Simulation summary

melt-quenched amorphous Al-Si-B-O-N (cation ratio Al:Si:B = 61:34:5, N/(N+O) = 0.42)
functional: r2SCAN
remark: a learned potential made the glass
static dielectric constant: 8.087

melt-quenched amorphous La0.69Zr0.31Ox
functional: r2SCAN+rVV10
remark: a learned potential made the glass; this method failed its lab check; its conductivities tend to be low
thermal conductivity at room temperature from Allen-Feldman theory: 0.750 W/mK
thermal diffusivity at room temperature: 0.348 mm²/s

a-Fe–W–B (75 at.% Fe, 5 at.% W and 20 at.% B)
functional: r2SCAN
remark: a learned potential made the glass
phonon heat capacity Cv(500 K) in the harmonic approximation: 0.441 kJ/(kg K)
phonon heat capacity Cv(600 K) in the harmonic approximation: 0.449 kJ/(kg K)

melt-quenched amorphous Hf0.74Si0.19Al0.07Ox
functional: r2SCAN+rVV10
remark: a learned potential made the glass
phonon heat capacity Cv(500 K) in the harmonic approximation: 0.376 kJ/(kg K)
phonon heat capacity Cv(600 K) in the harmonic approximation: 0.391 kJ/(kg K)